DFT results

When a sheet of SnSSe is calculated with PBE+D3(BJ) (remark: doubtful), the ionization energy is 6.41 eV. We ran DFT (PBEsol) on a (100) film of Ga5As2Sb3 (about 8 Å thick ({110} on the underlying cubic axes)) and found that its ionization energy is 4.69 eV.